First-principles data

- orthorhombic NbTe3 (Cmcm, No. 63): vdW-DF-cx density of states within about 0.2 eV of the Fermi energy 0.443 states/eV per atom
- tetragonal Cs2RuCl5Br (I4mm, No. 107), +1.5% uniaxial deformation along [100]: DFT-r2SCAN density of states within about 0.2 eV of the Fermi energy 0.553 states/eV per atom, spin polarisation near the Fermi level -100 %, highest spin magnetic moment among all atomic sites 1.508 μB, strain energy per atom 0.249 meV atom⁻¹, longitudinal stress in uniaxial tension (+) or compression (−) 0.264 GPa
- Z phase (NbCrN), -0.5% uniaxial deformation along [110]: r2SCAN+rVV10 density of states within about 0.2 eV of the Fermi energy 0.362 states/eV per atom
- rhombohedral Co2FeNiS6 (R3, No. 146): DFT-r2SCAN density of states within about 0.2 eV of the Fermi energy 0.326 states/eV per atom
- trigonal Pt2Ni3Si4 (P3m1, No. 156): AM05 density of states within about 0.2 eV of the Fermi energy 0.483 states/eV per atom
- Hf2IrPtCu2Al2 (P-4m2): DFT-r2SCAN density of states within about 0.2 eV of the Fermi energy 0.466 states/eV per atom
- orthorhombic Mn2SeTe (Pmmn, No. 59): DFT-r2SCAN (remark: not the ground state) density of states within about 0.2 eV of the Fermi energy 0.141 states/eV per atom, spin polarisation near the Fermi level 41.18 %, highest spin magnetic moment among all atomic sites 4.508 μB
- tetragonal V3NbMn2 (P4/mmm, No. 123): SCAN+rVV10 density of states within about 0.2 eV of the Fermi energy 0.656 states/eV per atom